Computed values

Within DFT-r2SCAN, a Ga atom (bonded to 4 O; 2.45 Å from the defect) at an O vacancy (charge 0; the missing O was bonded to 1 In, 1 Ga and 1 Zn; nearest metals In at 1.8 Å, Ga at 2.5 Å, Zn at 2.6 Å, Zn at 2.7 Å and In at 3.3 Å) in amorphous In-Ga-Zn oxide (In:Ga:Zn = 3:2:1) (remark: such values missed their lab check; a learned potential made the glass; it may ionize in a larger cell) is found to have a quadrupole coupling C_Q of ⁷¹Ga of 29.5 MHz and a field-gradient asymmetry η of 0.22. Within HISS, interstitial hydrogen (Hᵢ) in cubic yttrium sesquioxide in Ia-3 (net spin moment: 0 μB for charge +1, 1 μB for charge 0) (remark: one charge is never the lowest (negative U); from an extrapolated curve; such values missed their lab check) is found to have a relaxation energy (charge 0, from the geometry of charge +1) of 1.38 eV and a Huang Rhys factor (charge 0, from the geometry of charge +1) of 36. The nitrogen–zinc complex (N_O–Zn_In) in bixbyite diindium trioxide in Ia-3 (charge +1, spin 1/2, on the In site with 6 O at a mean 2.19 Å, about C1 symmetry, nucleus: Zn with 5 O at 2.02 to 2.15 Å, part of the defect, 2.34 Å from the atom with the most spin) was studied in DFT-HSE06 (remark: the isotropic part lacks core polarization), where its principal ⁶⁷Zn hyperfine value (smallest in size) equals -20.4 MHz, its principal ⁶⁷Zn hyperfine value (middle in size) equals -23.3 MHz and its principal ⁶⁷Zn hyperfine value (largest in size) equals -27.6 MHz. Within r²SCAN + transition-state theory with a kT/h prefactor, a regular Hf-O bond near the interface of amorphous HfO2 on amorphous SiO2 (model 2) (0.9 Å into the amorphous HfO2 from interface 1, total charge 0, reaction: among the atoms of Hf-O + H2, a step that breaks Hf-O and H-H and forms Hf-O, Hf-H, Hf-O and O-H) (remark: one path at one site in one model; a more direct path may be much lower; may include a change elsewhere in the stack; not checked against measurements) is found to have a log10 of the zero-point-corrected forward rate per second (at 125 °C) of 4.9 and a log10 of the zero-point-corrected forward rate per second (at 400 °C) of 8.4. Within rev-vdW-DF2 on r²SCAN+rVV10 geometries, one N2 molecule in a-GeSe₂ (diffusion bottleneck in a single cell, its center 2.4 Å from the closest atom of the guest-free glass, closest contact d(N–Se) = 2.90 Å) (remark: not checked against measurements; a learned potential made the glass; counted from a lower form of the glass; the top is approximate, as no saddle converged) is found to have a barrier to diffusion (highest point of the easiest path through the glass, relative to the lowest site) of 1.02 eV. gaseous Hf(OSiH2OSiH2(cyclo[C(CH3)CHCHCHCH]))(MeCp)(CH3)2 was studied in ωB97X-D3(BJ), where its dipole moment equals 1.69 D. Within DFT-r2SCAN, a Zn atom (bonded to 4 O; 2.45 Å from the defect) at interstitial H (charge -1; as a hydroxyl; nearest metals Ga at 2.4 Å, Zn at 2.4 Å, Zn at 2.8 Å, Zn at 3.0 Å and Zn at 3.1 Å) in amorphous gallium zinc oxide with an atomic Ga:Zn ratio of 1:5 (remark: such values missed their lab check; a learned potential made the glass; metals trap two of the electrons, and in HSE06 such forms are almost never as stable as charge +1; includes a lasting rearrangement of the glass) is found to have a quadrupole coupling C_Q of ⁶⁷Zn of 18.7 MHz and a field-gradient asymmetry η of 0.37. Within DD-r²SCAN, the aluminum–hydrogen complex (Al_Zn–Hᵢ) in zinc-blende ZnS in F-43m (lowest formation energy configuration for each q) (remark: the pair may not be bound; not checked against measurements) is found to have a transition level above valence band (+2/0) of 1.59 eV, a pressure coefficient of the transition level's height above the valence band (+2/0) of -53 meV/GPa and a pressure coefficient of the transition level's depth below the conduction band (+2/0) of 115 meV/GPa. A Zn atom (neighbours O at 1.94, 1.95 and 2.13 Å; H at 1.64 Å; nearest metal Ga at 2.99 Å; 1.64 Å from the defect) at interstitial H (charge -1; as H on metal; nearest metals Zn at 1.6 Å, Zn at 1.6 Å, Ga at 2.7 Å, Ga at 3.0 Å and Ga at 3.4 Å) in amorphous gallium zinc oxide with an atomic Ga:Zn ratio of 1:1 was studied in LAK ΔSCF on r²SCAN geometries (remark: not checked against measurements; a learned potential made the glass; usually not the lowest form at this charge; includes a lasting rearrangement of the glass; without the cell's charged background, about 0.2 eV higher per unit of positive charge), where its core-level Zn 2p binding-energy shift (relative to its element's mean in the defect-free film) equals 0.23 eV. Within scalar-relativistic Hartree-Fock, the Ta + Hg system (two neutral atoms in free space) (lowest-lying state found, measured from the free-atom dissociation limit) (remark: not checked against measurements; lacks spin-orbit coupling, which matters here) is found to have an interaction energy (1.2 Å apart) of 131.7 eV, an interaction energy (1.3 Å apart) of 86.75 eV, an interaction energy (1.4 Å apart) of 58.16 eV, an interaction energy (1.5 Å apart) of 39.61 eV, an interaction energy (1.6 Å apart) of 27.32 eV and an interaction energy (1.8 Å apart) of 13.28 eV. Within DFT-r2SCAN, a single Cl atom inserted into amorphous Ru₇₂B₂₈ (in one cell, at the most stable site, with nearby atoms Ru 2.32, Ru 2.40, Ru 2.41, Ru 2.49, Ru 2.91, Ru 2.92, Ru 2.93 Å away) (remark: a most stable site has a host atom moved to another place, and a lower one may have been missed; a learned potential made the glass) is found to have a Bader charge of Cl of -0.47 e, a rough partial volume of Cl of 18.3 Å³ and a largest displacement of a host atom (one of Ru) of 2.88 Å. Within DFT-HSE06, a near-interface Ge vacancy in SiO₂/Si₀.₇₅Ge₀.₂₅(110) (Si₀.₇₅Ge₀.₂₅ pseudomorphic to Si) (2.8 Å from the interface 1 plane, in Si₀.₇₅Ge₀.₂₅, coordinated to 4 Si) (remark: one site in one model; a metastable level; the defect moves or rebonds away from this site; a nearby site is lower; a lower state of another sort isn't counted; its rebonding leaves an atom further out short of a bond; not converged with the cell's size; this method missed its lab check; includes rebonding) is found to have a vertical level above valence band of Si0.75Ge0.25 (charge -3 to -2) of 0.95 eV and a mass-weighted displacement ΔQ between the charge states (-2/-3) of 14.4 amu^½ Å. Interstitial silicon (Siᵢ) in ditungsten nitride in I4₁/amd was studied in PBEsol on r²SCAN geometries (remark: not checked against measurements; the host's order may not be its lowest; a lower, disordered structure isn't counted), where its solution energy (against bulk Si) equals 4.27 eV. Within LAK on r²SCAN geometries, the metal atom (of those within 4 Å) whose 1s level changes most at an O vacancy (charge +2) in amorphous InGaZnO_x (In/Ga/Zn molar ratio 2/1/3) (remark: such values missed their lab check, which had only other elements; a learned potential made the glass; some sites include a lasting rearrangement of the glass) is found to have a size of the quadrupole coupling C_Q of ¹¹⁵In (mean over 13 sites where that is In) of 308 MHz, a size of the quadrupole coupling C_Q of ¹¹⁵In (lowest of 13 sites where that is In) of 118 MHz, a size of the quadrupole coupling C_Q of ¹¹⁵In (highest of 13 sites where that is In) of 625 MHz, a scatter (1σ) of the size of the quadrupole coupling C_Q of ¹¹⁵In (over 13 sites where that is In) of 136 MHz, a size of the quadrupole coupling C_Q of ¹¹⁵In (mean over the 3 sites where it's bonded to 4 O) of 332 MHz and a size of the quadrupole coupling C_Q of ¹¹⁵In (mean over the 8 sites where it's bonded to 5 O) of 284 MHz. Within HSE06 + one-dimensional multiphonon theory, the zirconium–lithium complex (Zr_Si–Liᵢ) in low quartz (silicon(IV) oxide) (net spin moment: 0 μB for charge +1, 1 μB for charge 0) (remark: from an extrapolated curve; near or past the s-wave limit, so it only shows fast capture; depends on where the coupling is taken; such values missed their lab check badly, and real capture can be far faster) is found to have a direct multiphonon capture cross-section at 300 K (electron capture at charge +1) of 4.9e-13 cm², a direct multiphonon capture cross-section at 150 K (electron capture at charge +1) of 8.2e-13 cm², a direct multiphonon capture cross-section at 450 K (electron capture at charge +1) of 3.8e-13 cm², a direct multiphonon capture coefficient at 300 K (electron capture at charge +1) of 8.2e-06 cm³/s and an activation energy of the capture cross-section near 300 K (electron capture at charge +1) of -0.02 eV. An In atom (bonded to 5 O; 2.98 Å from the defect) at interstitial H (charge -1; as H on metal; nearest metals Zn at 1.6 Å, Zn at 1.7 Å, In at 3.0 Å, Zn at 3.0 Å and In at 3.1 Å) in amorphous In-Zn oxide (In:Zn = 1:3) was studied in DFT-r2SCAN (remark: such values missed their lab check, which had only other elements; a learned potential made the glass; the structure isn't a minimum in HSE06; usually not the lowest form at this charge), where its quadrupole coupling C_Q of ¹¹⁵In equals 216 MHz and its field-gradient asymmetry η equals 0.22. The reaction AsH3(g) → AsH2* + H* (dissociative adsorption; AsH2 goes to the Al atom and H to the N atom) at two bonded surface atoms (bare Al and bare N) on AlN(11-20) (clean surface) (slab area 1.07 nm² per cell) was studied in r²SCAN+rVV10 (remark: its k-points omit Γ, so the gap may be too wide), where its highest occupied level of the slab (before the step, relative to vacuum) equals -6.06 eV and its lowest unoccupied level of the slab (before the step, relative to vacuum) equals -2.03 eV. Within HSE06 ΔSCF on r²SCAN geometries, the tellurium–vacancy complex (Te_As–v_Ga) in gallium monoarsenide (charge -2, atom: As with 3 Ga at 2.42 Å, 2.2 Å from the defect) (remark: such values missed their lab check; one k-point can split like atoms by about 0.3 eV) is found to have a core-level As 3d binding-energy shift (relative to the perfect crystal) of -1.16 eV. Within HSE06 on r²SCAN+rVV10 geometries, ferroelectric orthorhombic (Pca2_1) Hf₀.₅Zr₀.₅O₂ with 3.12% uncompensated oxygen vacancies (per O site) (epitaxially strained to the (001) plane of the polar phase at -2% biaxial strain, in its own lowest-energy orientation, single Hf₁₆Zr₁₆O₆₂ SQS) (remark: not checked against measurements) is found to have a highest filled level relative to the polar Pca21 film's (aligned at the anions) of 0.01 eV and a lowest empty level relative to the polar Pca21 film's (aligned at the anions) of -0.07 eV. Within DFT-r2SCAN, an O atom (bonded to 1 Ga and 2 Zn at 1.80 to 1.98 Å) in amorphous In-Ga-Zn oxide (In:Ga:Zn = 2:1:2) (defect-free, quenched sample 6) (remark: such values missed their lab check; a learned potential made the glass) is found to have a quadrupole coupling C_Q of ¹⁷O of 5.17 MHz and a field-gradient asymmetry η of 0.46. Within rev-vdW-DF2, CH₂CH(CH₂)N/NiAl(100) (Al-terminated) (remark: this method missed its lab check) is found to have a formation energy (against CH4(g), NH3(g) and H2(g)) of 0.93 eV. aqueous [WO(C7H4O3)(OH)2(H2O)] (octahedral, singlet, ligand bound by 1 carboxyl O and 1 phenolic O; ligand, in any protonation state: salicylate) was studied in B3LYP-D4/C-PCM with 12 explicit outer waters, where its mean bond length from W to the ligand's phenolic O equals 1.989 Å, its mean bond length from W to the ligand's carboxyl O equals 2.050 Å, its mean bond length from W to oxo equals 1.730 Å, its mean bond length from W to hydroxide equals 1.859 Å, its mean bond length from W to water equals 2.258 Å and its number of hydrogen bonds donated to the outer waters equals 4. N on O's site next to a vacancy of O in alpha-Al2O3 in R-3c (net spin 0 μB at charge +3 and 1 μB at charge +2, in a metastable form at charge +3) was studied in DFT-HSE06 (remark: a lower electronic state was found; such energies were too low in their lab check), where its vertical emission energy if radiative (electron capture at charge +3) equals 2.81 eV and its vertical photoionization energy (hole release from charge +3) equals 5.30 eV. Within harmonic transition-state theory on RPBE//rev-vdW-DF2, H loss from SiH₄* to give SiH₃* and H* on the Si-terminated (10-12) facet of NbSi₂ already carrying 16.3 F adatoms per nm² (cell cross-section 1.53 nm^2) (remark: the surface itself rearranges; it may split as it lands; the layer has a lower arrangement that the search missed; the layer rearranges into a higher form than its reference, and a lower one may exist; may include a further rebuilding of the surface; the reactant is unbound in this method, so this means little) is found to have a log10 of the forward rate constant in s⁻¹ (200 °C) of -11.7, a log10 of the forward rate constant in s⁻¹ (300 °C) of -7.7 and a log10 of the forward rate constant in s⁻¹ (400 °C) of -5.0. Interstitial potassium (Kᵢ) in bromellite (beryllium monoxide) was studied in DD-RSH-CAM (remark: a lower state may be missing; the carriers may be the host's own; the guest may have taken a host atom's site; this method missed its lab check on levels), where its zero phonon line (hole capture at charge 0) equals 8.36 eV, its relaxation energy (hole capture at charge 0) equals 2.31 eV, its mean phonon energy (hole capture at charge 0) equals 103 meV, its lower bound on the Huang Rhys factor (hole capture at charge 0) equals 22.4, its classical barrier to nonradiative capture (hole capture at charge 0) equals 3.97 eV and its emission peak if radiative (hole capture at charge 0) equals 6.05 eV. the elementary step CH₃CH₂OH* → CH₃CH₂O* + H* on Rh(111) precovered with 1.9 cyclopentadienyl groups per nm² (cell cross-section 1.57 nm^2) was studied in optB88-vdW//rev-vdW-DF2 (remark: not checked against measurements), where its reaction energy (each species adsorbed separately) equals -0.13 eV. Within r²SCAN on HSE06 geometries, the strontium–titanium complex (Sr_Hf–Ti_Hf) in hafnium zirconate in Pc (polar orthorhombic phase, Hf and Zr in alternate (001) planes, charge -1, spin 1/2, about C1 symmetry, nucleus: Zr with 7 O at 2.02 to 2.40 Å, 2.1 Å from the atom with the most spin) (remark: this charge is never the stable one; the isotropic part lacks core polarization; in a test radical the isotropic part was over 25% off the all-electron value) is found to have an axial ⁹¹Zr hyperfine coupling b (A∥ = a + 2b) of 0.72 MHz. Within PBEsol ΔSCF on r²SCAN+rVV10 geometries, a surface Zn atom (bonded to 3 O, and to O of the adsorbate; 1.2 Å below the adsorbate-free surface's top heavy atom) beside the adsorbed product of the step O-InMe(dmp)* + H2O → O-In(OH)(dmp)* + CH4 (earlier: InMe2(dmp) binds at O-H and loses Me as CH4; dmp = 3-dimethylaminopropyl) on (0001)-oriented wurtzite-phase ZnO, surface-hydroxylated to 5.6 bridging OH groups/nm² (adsorbed at an areal density of 0.92/nm²) (remark: its lab check passed, but had no case like this; the slab has an unscreened polarization field; the slab's own field lowers the top's lines by roughly 0.2 eV against the substrate's; its calibration, in a metal, may not carry over; the product may have lower forms) is found to have a core-level Zn 2p3/2 binding energy (from the vacuum level of the adsorbate-free surface, calibrated to one measured line) of 1024.08 eV. interstitial H in non-crystalline In-Zn oxide of metal ratio In:Zn = 2:1 (model 4 (168 atoms/cell), Fermi level at EC, reservoir ½H₂) was studied in HSE06 (relaxed in HSE06) (remark: a learned potential made the glass; the activation energy is too high, to judge by measurements), where its lowest formation energy plus long-range migration barrier (charge +1) equals -0.39 eV. Within DFT-r2SCAN, an O atom (neighbours Ga at 1.90 Å (which has 5 O), In at 2.10 Å (4 O), In at 2.25 Å (6 O); 2.46 Å from the defect) at an O vacancy with one H 4.1 Å away (charge -1; as H on metal; the missing O was bonded to 1 In and 2 Ga; the metals nearest to the vacant site are In at 1.6 Å, In at 1.6 Å, In at 2.9 Å, In at 3.2 Å and Ga at 3.5 Å) in amorphous In-Ga oxide (In:Ga = 2:1) (remark: such values missed their lab check; a learned potential made the glass; metals trap two of the electrons, and in HSE06 such forms are almost never as stable as charge +1) is found to have a quadrupole coupling C_Q of ¹⁷O of 4.04 MHz and a field-gradient asymmetry η of 0.63. Within DD-r²SCAN, the beryllium–vacancy complex (Be_B–v_B) in zinc-blende boron monoarsenide (lowest formation energy configuration for each q) (remark: the spin is unsure; not checked against measurements) is found to have a relaxation volume (charge -1, Fermi level at the valence band top) of 2.6 Å³, a relaxation volume (charge -1, Fermi level at the conduction band bottom) of 3.7 Å³, a slope of the formation energy with tensile biaxial strain in the (001) plane (charge -1, Fermi level at the valence band top, minimum over orientations) of -125 meV/%, a slope of the formation energy with tensile biaxial strain in the (001) plane (charge -1, Fermi level at the valence band top, maximum over orientations) of 140 meV/%, a slope of the formation energy with tensile strain under uniaxial stress along [110] (charge -1, Fermi level at the valence band top, minimum over orientations) of -66 meV/% and a slope of the formation energy with tensile strain under uniaxial stress along [110] (charge -1, Fermi level at the valence band top, maximum over orientations) of 147 meV/%. The fluorine–phosphorus complex (F_O–P_Si) in zircon-type ZrSiO₄ (charge +1, spin 1/2, about Cs symmetry, nucleus: O with 1 P at 1.54 Å and 2 Zr at 2.22 to 2.41 Å, 1.54 Å from the atom with the most spin, mean of 2 alike) was studied in DFT-HSE06 (remark: this charge is never the stable one), where its principal ¹⁷O hyperfine value (smallest in size) equals -20.0 MHz, its principal ¹⁷O hyperfine value (middle in size) equals -20.6 MHz, its principal ¹⁷O hyperfine value (largest in size) equals -68.1 MHz and its core-polarization part of the isotropic ¹⁷O hyperfine coupling equals 12.5 MHz.